compound & space group & case & functional & remark & result \\
\hline
ZrTa2Ir2Ga2 & R-3m & (10-11) surface, 7.4 Å film & r2SCAN+SOC & - & workfunction 4.67 eV \\
orthorhombic Pt₄ThLaSi₄ & Cmmm & - & SevenNet-l3i5 (machine-learned potential) & - & compression modulus 144 GPa \\
monoclinic ordered W₀.₅Mo₀.₅SeTe & C2/m & two-dimensional crystal, 1 layer thick & LDA & doubtful & electron affinity χ 4.27 eV \\
orthorhombic Au₂ScSi & Cmcm & - & HSE06 & doubtful: it includes the strain energy of another functional's geometry & ΔE_f -0.61 eV per atom \\
Li3Tl & Fm-3m & neutral Li vacancy (next to 4 Li and 4 Tl), 32-atom cell & PBEsol & - & density of states within about 0.4 eV of the Fermi energy 0.391 states/eV per atom \\
monoclinic Sn₄Ti₆Zr & C2/m & Al(Sn) defect (12-fold site), 1 out of 12 & PET-OMat-S (machine-learned potential) & - & substitutional energy 0.48 eV \\
Pd3Ag2Sn & P2/m & - & r²SCAN & - & ΔE_f -0.29 eV per atom \\
cubic aluminum phosphide & - & Mo(Al) defect, 1 out of 27 & PET-OMat-S (machine-learned potential) & - & substitutional energy 2.97 eV \\
orthorhombic Sn₂HfGeO₈ & Immm & - & mBEEF & doubtful: it includes the strain energy of another functional's geometry & ΔE_f -2.30 eV per atom \\
orthorhombic Pd₂Mo & Cmcm & (100) face, 8.2 Å thick film & PBEsol & - & density of states within about 0.2 eV of the Fermi energy 1.368 states/eV per atom \\
hexagonal Sn₃Pd₂IrLa₃ & P6̄2m & (101̄0) face, 6.5 Å thick film & BEEF-vdW & - & calculated band gap E_g 0.00 eV \\
orthorhombic Cu₅CoY₆ & Immm & (001) face, 7.2 Å thick film & MACE-MPA-0 (machine-learned potential) & - & surface formation energy 0.98 J m-2 \\
trigonal In₇Mg₂ & P3̄1m & (0001) face, 21.9 Å thick film & r²SCAN & - & average nearest-neighbor distance 3.115 angstrom; vertical distance between the film's topmost and bottommost nuclei 19.31 angstrom; shortest interatomic distance 3.053 angstrom \\
orthorhombic USeTe & Pnma & - & PBEsol & - & ΔE_f -0.84 eV per atom \\
tetragonal GaNi₂Zr₂Sb & I4̄2d & (110) face, 6.3 Å thick film & PBEsol & - & workfunction 3.96 eV \\
RbTlS5 & Cm & Cl substituting for S (site 3 of 3), 1 in 20 & PBEsol & - & calculated energy gap between occupied and unoccupied states 0.145 eV \\
orthorhombic W₂Nb & Cmmm & (100) face, 8.0 Å thick film & r2SCAN+rVV10 & - & density of states within about 0.2 eV of the Fermi energy 0.847 states/eV per atom \\
tetragonal SnGa₂Ag₉ & P4/mmm & Pd(Ag) defect (site 2 of 4), 1 out of 18 & PET-OMAD-S (machine-learned potential) & - & substitutional energy -0.71 eV \\
HfTa5C6 & P-3m1 & Zr substituting for Hf, 1 in 4 & PBEsol & - & substitutional energy 0.14 eV \\
orthorhombic AgAuK₂O₄ & Amm2 & - & HSE06 & - & ΔE_f -0.65 eV per atom \\
monoclinic ordered CaS₀.₈Se₀.₂ & C2/m & (110) face, 7.6 Å thick film & r²SCAN & - & surface formation energy 1.14 J m-2 \\
hexagonal Zn₂Au₃Sr & P6/mmm & Al(Zn) defect, 1 out of 12 & PBEsol & - & substitutional energy -0.35 eV \\
rhombohedral TaHf₃Sc₄N₈ & R3̄m & Zr(Hf) defect, 1 out of 6 & PBEsol & - & substitutional energy 0.03 eV \\
rhombohedral Nb₂ZrN₃ & R32 & neutral Va(Nb) defect (site 1 of 2), 48-atom supercell & r²SCAN & - & density of states within about 0.4 eV of the Fermi energy 0.354 states/eV per atom \\